When CsRbInBr5 (cesium rubidium indium bromide) (Pmmm) is calculated with B3LYP (remark: doubtful: the cell and its end members may not have kept one structure), the energy of mixing ΔE_mix (reference states: Cs2InBr5 and Rb2InBr5, both in space group P4/mmm) is 0.126 meV atom⁻¹.